crystal	system	functional	remark	result
hexagonal-phase La2O3(0001) hydroxylated to 10.0 OH groups/nm²	reaction Hf(NMe2)4 → Hf(NMe2)3* + NMe2* (Hf(NMe2)4 = tetrakis(dimethylamido)hafnium), 1.20 nm² cell	r2SCAN+rVV10	the slab has a lower form; the surface has many forms, and lower ones may exist	Bader charge of the reacting La atom at the transition state 2.12 e; Bader charge of the reacting O atom at the transition state -1.33 e; Bader charge of the reacting Hf atom at the transition state 2.56 e; Bader charge of the reacting N atom at the transition state -1.19 e
a-HfO2 with a surface OH coverage of 6.7 per nm²	reaction O-H* + LaCp3 → O-La(C5H5)2* + CpH (LaCp3 = tris(cyclopentadienyl)lanthanum) at a full inhibitor layer of (dimethylamino)trimethylsilane (bound by SiMe3(NMe2) + H* → SiC3H9* + C2H7N; 2.5 per nm²), less one molecule per cell,, 1.19 nm² cell	r2SCAN+rVV10	one patch of a glass that a learned potential made	Bader charge of the reacting La atom at the transition state 1.94 e; Bader charge of the reacting C atom at the transition state -0.26 e